First-principles data

According to HSE06 on r²SCAN geometries, a Zn atom (bonded to 5 O at 1.91 to 2.40 Å) in amorphous In-Zn-O with In:Zn = 1:3 (defect-free quenched configuration #4) (remark: such values missed their lab check; a learned potential made the glass) has a C_Q(⁶⁷Zn) of -24.4 MHz.
According to LAK on r²SCAN geometries, a Zn atom (neighbours O at 1.92, 1.93, 2.06 and 2.18 Å; nearest metal Zn at 2.86 Å; 2.28 Å from the defect) at an O vacancy (charge +2; the missing O was bonded to 1 In, 1 Ga and 2 Zn; nearest metals Zn at 2.1 Å, In at 2.2 Å, Zn at 2.3 Å, Ga at 2.6 Å and Ga at 3.6 Å) in non-crystalline InGaZnO<sub>4</sub> formed by cooling at 3 kelvin per picosecond (remark: such values missed their lab check; a learned potential made the glass; includes a lasting rearrangement of the glass; the sign means little, as η is near 1) has a C_Q(⁶⁷Zn) of -20.0 MHz and an asymmetry parameter η of the electric field gradient tensor of 0.92.
At the LAK on r²SCAN geometries level, a Zn atom (bonded to 3 O; to 4 O without the defect; 3.78 Å from the defect) at interstitial H (charge -1; as a hydroxyl; nearest metals Ga at 2.3 Å, Zn at 2.4 Å, Zn at 2.5 Å, Ga at 2.6 Å and In at 2.8 Å) in a-In–Ga–Zn–O with cation ratio In:Ga:Zn = 1:1:2 (remark: such values missed their lab check; a learned potential made the glass; metals trap two of the electrons, and in HSE06 such forms are almost never as stable as charge +1; includes a lasting rearrangement of the glass; the sign means little, as η is near 1) shows a C_Q(⁶⁷Zn) of 11.9 MHz.
At the LAK on r²SCAN geometries level, a Zn atom (neighbours O at 1.90, 1.97, 2.00 and 2.06 Å; nearest metal Zn at 3.18 Å; 2.22 Å from the defect) at interstitial H (charge +1; as a hydroxyl; nearest metals Zn at 2.2 Å, Zn at 2.6 Å, In at 2.6 Å, In at 2.7 Å and In at 2.8 Å) in amorphous In-Ga-Zn oxide (In:Ga:Zn = 4:2:3) (remark: such values missed their lab check; a learned potential made the glass) shows a C_Q(⁶⁷Zn) of 18.8 MHz and an asymmetry parameter η of the electric field gradient tensor of 0.53.
At the DFT (r2SCAN) level, a Zn atom (bonded to 4 O; 3.87 Å from the defect) at an O vacancy holding two H (charge +2; as one H on metal and a hydroxyl; the missing O was bonded to 2 In and 2 Zn; nearest metals Zn at 1.9 Å, In at 2.0 Å, In at 2.3 Å, Zn at 3.0 Å and Zn at 3.5 Å) in amorphous In-Zn oxide (In:Zn = 1:2) (remark: such values missed their lab check; a learned potential made the glass) shows a C_Q(⁶⁷Zn) of -6.9 MHz and an asymmetry parameter η of the electric field gradient tensor of 0.81.
At the LAK on r²SCAN geometries level, a Zn atom (bonded to 4 O; 3.73 Å from the defect) at an O vacancy (charge +2; the missing O was bonded to 4 Zn; nearest metals Zn at 2.3 Å, Zn at 2.7 Å, Zn at 2.8 Å, Zn at 3.4 Å and Zn at 3.7 Å) in amorphous Ga-Zn-O with Ga:Zn = 1:5 (remark: such values missed their lab check; a learned potential made the glass) shows a C_Q(⁶⁷Zn) of 20.7 MHz.
According to DFT (r2SCAN), a Zn atom (bonded to 4 O at 1.88 to 2.24 Å) in a-In–Ga–Zn–O with cation ratio In:Ga:Zn = 2:1:1 (defect-free quenched configuration #6) (remark: such values missed their lab check; a learned potential made the glass) has a C_Q(⁶⁷Zn) of 36.0 MHz and an asymmetry parameter η of the electric field gradient tensor of 0.53.
According to HSE06 on r²SCAN geometries, a Zn atom (bonded to 5 O; 2.87 Å from the defect) at an O vacancy holding one H (charge -1; as H on metal; the missing O was bonded to 3 In; nearest metals In at 1.9 Å, In at 2.0 Å, In at 2.4 Å, In at 2.7 Å and Zn at 4.0 Å) in amorphous In-Zn-O with In:Zn = 5:1 (remark: such values missed their lab check; a learned potential made the glass; the structure isn't a minimum in HSE06; it may ionize in a larger cell; metals trap two of the electrons, and in HSE06 such forms are almost never as stable as charge +1) has a C_Q(⁶⁷Zn) of 34.2 MHz.
According to r²SCAN with semicore states, a Zn atom (bonded to 4 O at 1.90 to 2.08 Å) (the higher in coupling of 2 such) in a-In–Ga–Zn–O with cation ratio In:Ga:Zn = 2:1:3 (defect-free quenched configuration #1) (remark: such values missed their lab check; a learned potential made the glass) has a C_Q(⁶⁷Zn) of 23.3 MHz.
According to DFT (r2SCAN), a Zn atom (bonded to 4 O; 2.78 Å from the defect) at an O vacancy (charge +2; the missing O was bonded to 1 Ga and 3 Zn; nearest metals Ga at 2.5 Å, Zn at 2.6 Å, Zn at 2.7 Å, Zn at 2.8 Å and Ga at 3.6 Å) in amorphous Ga-Zn oxide (Ga:Zn = 1:1) (remark: such values missed their lab check; a learned potential made the glass; includes a lasting rearrangement of the glass) has a C_Q(⁶⁷Zn) of 21.9 MHz and an asymmetry parameter η of the electric field gradient tensor of 0.78.
At the DFT (r2SCAN) level, a Zn atom (bonded to 5 O; 2.89 Å from the defect) at interstitial H (charge -1; as a hydroxyl; nearest metals Zn at 2.3 Å, Zn at 2.3 Å, Zn at 2.6 Å, Zn at 2.7 Å and Zn at 2.9 Å) in amorphous In-Zn-O with In:Zn = 1:5 (remark: such values missed their lab check; a learned potential made the glass; it may ionize in a larger cell; metals trap two of the electrons, and in HSE06 such forms are almost never as stable as charge +1) shows a C_Q(⁶⁷Zn) of -19.5 MHz and an asymmetry parameter η of the electric field gradient tensor of 0.56.
At the LAK on r²SCAN geometries level, a Zn atom (bonded to 4 O; 3.90 Å from the defect) at an O vacancy holding one H (charge +1; as H on metal; the missing O was bonded to 4 Zn; nearest metals Zn at 1.9 Å, Zn at 2.1 Å, Zn at 2.4 Å, Zn at 2.8 Å and Zn at 2.9 Å) in a-In–Ga–Zn–O with cation ratio In:Ga:Zn = 1:1:4 (remark: such values missed their lab check; a learned potential made the glass) shows a C_Q(⁶⁷Zn) of 11.2 MHz.